crystal	space group	case	method	result
HfIrPtNi	Pmmm, orthorhombic	-	LDA	density of states within about 0.2 eV of the Fermi level 0.769 states/eV per atom; mean Fermi velocity 2.956 10⁵ m/s; largest spin moment on one atom 0.000 μB
Sr2MgCu	P4mm, tetragonal	-	rVV10	density of states within about 0.2 eV of the Fermi level 0.531 states/eV per atom; mean Fermi velocity 4.738 10⁵ m/s
TiMoN2	Amm2, orthorhombic	-	PBEsol	density of states within about 0.2 eV of the Fermi level 0.272 states/eV per atom; shear modulus (Hill average) 238.7 GPa; Young's modulus (Hill average) 579.4 GPa; Poisson's ratio (Hill average) 0.214; longitudinal speed of sound in a polycrystal 9.393 km/s; transverse speed of sound in a polycrystal 5.669 km/s
VW4	R-3m	-	BLYP	density of states within about 0.2 eV of the Fermi level 0.450 states/eV per atom
LaMo2Ga2C	P4/mmm, tetragonal	in the unit cell of LaMo2Si2C	HSE12s	density of states within about 0.2 eV of the Fermi level 0.358 states/eV per atom
anti-ThCr2Si2-type Gd2BiO2	-	-	HSE12	density of states within about 0.2 eV of the Fermi level 0.101 states/eV per atom; spin polarisation near the Fermi level -1.55 %; largest spin moment on one atom 6.942 μB
WRh2Al3	P4/mmm, tetragonal	-	SCAN	density of states within about 0.2 eV of the Fermi level 0.553 states/eV per atom
VPd2Au	P4/mmm	-	r2SCAN	density of states within about 0.2 eV of the Fermi level 0.916 states/eV per atom; mean Fermi velocity 3.834 10⁵ m/s
VHfS4	P-6m2	-	r2SCAN+rVV10	density of states within about 0.2 eV of the Fermi level 0.119 states/eV per atom; spin polarisation near the Fermi level 63.87 %; largest spin moment on one atom 1.147 μB
LaTi2Si2C	P4/mmm	-	BEEF-vdW	density of states within about 0.2 eV of the Fermi level 0.454 states/eV per atom
TaAs	Immm, orthorhombic	-	r2SCAN	density of states within about 0.2 eV of the Fermi level 0.494 states/eV per atom; mean Fermi velocity 5.167 10⁵ m/s; Drude plasma energy (mean over directions) 4.827 eV; resistivity times mean free path, ρλ (mean over directions) 12.45 10⁻¹⁶ Ω m²
Sr2Cu	I4/mcm	on the lattice of Sr2Au	HISS	density of states within about 0.2 eV of the Fermi level 0.667 states/eV per atom
Hf2ScN	P63/mmc, hexagonal	ε_[11-20] = -2.4%, uniaxial	HSE06	density of states within about 0.2 eV of the Fermi level 0.509 states/eV per atom; energy relative to the unstrained cell 8.301 meV/atom; uniaxial stress, positive in tension -6.455 GPa
PtNi2Pb	I-4m2, tetragonal	in the unit cell of PtNi2Ga	LDA	density of states within about 0.2 eV of the Fermi level 0.428 states/eV per atom; mean Fermi velocity 5.810 10⁵ m/s; largest spin moment on one atom 0.000 μB
ZrRh2Cu	P4/mmm	-	SCAN	density of states within about 0.2 eV of the Fermi level 0.858 states/eV per atom; mean Fermi velocity 3.018 10⁵ m/s
Hf4InAl	P-6m2	-	TM	density of states within about 0.2 eV of the Fermi level 0.965 states/eV per atom
Ni3Rh	Pm-3m	-	r2SCAN	density of states within about 0.2 eV of the Fermi level 1.189 states/eV per atom; mean Fermi velocity 3.103 10⁵ m/s; spin polarisation near the Fermi level -69.12 %; largest spin moment on one atom 0.934 μB
TiMo7	P4/mmm	-1% biaxial strain in the (001) plane	LDA	density of states within about 0.2 eV of the Fermi level 0.505 states/eV per atom
NbIrTiAl	F-43m, cubic	in the unit cell of NbIrCuAl	r2SCAN	density of states within about 0.2 eV of the Fermi level 0.393 states/eV per atom; mean Fermi velocity 2.610 10⁵ m/s; spin polarisation near the Fermi level 4.75 %; largest spin moment on one atom 1.691 μB
Ni4InGe3	Im-3m, cubic	in the unit cell of Ni4AlGe3	LDA	density of states within about 0.2 eV of the Fermi level 0.426 states/eV per atom; largest spin moment on one atom 0.000 μB
CrP	I41md, tetragonal	in the unit cell of VP	PBEsol	density of states within about 0.2 eV of the Fermi level 0.917 states/eV per atom; mean Fermi velocity 2.219 10⁵ m/s; spin polarisation near the Fermi level 9.38 %; largest spin moment on one atom 0.461 μB
A15 Mo3Sn	Pm-3n	-	vdW-DF-cx	density of states within about 0.2 eV of the Fermi level 0.602 states/eV per atom
AgO	P42/mmc, tetragonal	-	HSE06	density of states within about 0.2 eV of the Fermi level 0.256 states/eV per atom; mean Fermi velocity 6.397 10⁵ m/s
Nb4Mo3Pt	Pmmm, orthorhombic	(001) biaxial strain, ε = +3%	HSE06	density of states within about 0.2 eV of the Fermi level 0.498 states/eV per atom; energy relative to the unstrained cell 31.36 meV/atom; mean in-plane stress, positive in tension 9.707 GPa